Calculations on the (11-20) facet of rhombohedral AlBN2 (R3m, No. 160) (4.3 Å thick film) with sX-LDA yield an electron affinity χ of 3.60 eV.